First-principles data

* a free-standing (001) film of 6 cation layers cut from polar orthorhombic (Pca21) Hf0.5Zr0.5O2, polar axis c, Hf and Zr in alternate planes, with 1 × (O replaced by 2 F) on each face per 26 Å² cell, faces named by its polarization as cut: r2SCAN+rVV10 (remark: not checked against measurements; the film left that phase as it relaxed, and what it became depends on the search) change from the bulk in the spacing between cation layers 1 and 2 (counted from the polarization's positive face) 4.0 %, change from the bulk in the spacing between cation layers 2 and 3 (counted from the polarization's positive face) 3.7 %